Q: What does r2SCAN give for a Zn atom (neighbours O at 1.97, 2.00 and 2.00 Å; H at 1.67 Å; nearest metal Zn at 3.02 Å; 1.67 Å from the defect) at an O vacancy holding two H (charge 0; as two H on metals; the missing O was bonded to 2 In and 2 Zn; nearest metals In at 2.0 Å, Zn at 2.1 Å, Zn at 2.2 Å, In at 2.9 Å and Ga at 3.1 Å) in non-crystalline In–Ga–Zn oxide with [In]:[Ga]:[Zn] = 1:1:4 (remark: not checked against measurements; a learned potential made the glass; with the core hole its sign may differ)?
A: The initial-state Zn 1s core-level binding energy shift relative to the Zn average in the defect-free film is 0.61 eV and the initial-state contribution to the Zn 1s binding energy shift, referenced to the same atom with no defect present is 0.28 eV.